Simulation summary

At the HSE06 level, a neutral Si vacancy in CaAlSiN3 (P21) (36-atom cell) shows an average outward displacement of the defect's nearest neighbors of 0.252 Å and a largest displacement of a host atom of 0.397 Å.
At the r2SCAN level, V_Sr (q = 0) in tetragonal SrMg2PtGe (I4mm) (calculated in a cell of 25 atoms) shows an average outward displacement of the defect's nearest neighbors of -0.023 Å and a largest displacement of a host atom of 0.105 Å.
At the r2SCAN level, V_Lu (q = 0) in hexagonal FrLuO2 (P63/mmc) (calculated in a cell of 32 atoms) (remark: doubtful: the cell's symmetry or starting geometry may have kept it from a lower structure) shows an average outward displacement of the defect's nearest neighbors of 0.319 Å and a largest displacement of a host atom of 0.323 Å.
According to r2SCAN, V_Mo (q = 0) in orthorhombic TiMoNi2Al4 (Pmm2) (calculated in a cell of 32 atoms) has an average outward displacement of the defect's nearest neighbors of -0.015 Å and a largest displacement of a host atom of 0.097 Å.
According to r2SCAN, a neutral V vacancy in VGeO4 (I-4) (30-atom cell) has an average outward displacement of the defect's nearest neighbors of 0.394 Å and a largest displacement of a host atom of 0.850 Å.
According to r2SCAN, V_Al (q = 0) (site 2 of 2) in tetragonal TiRu4Al3 (I4/mmm) (calculated in a cell of 32 atoms) has an average outward displacement of the defect's nearest neighbors of -0.066 Å and a largest displacement of a host atom of 0.098 Å.
According to r2SCAN, a neutral Al vacancy in FeAl2 (Fddd) (48-atom cell) (remark: doubtful) has an average outward displacement of the defect's nearest neighbors of -0.073 Å and a largest displacement of a host atom of 0.202 Å.
According to r2SCAN, V_Pt (q = 0) (site 2 of 2) in tetragonal Ta5RhPt4 (P4/mmm) (calculated in a cell of 40 atoms) has an average outward displacement of the defect's nearest neighbors of -0.015 Å and a largest displacement of a host atom of 0.058 Å.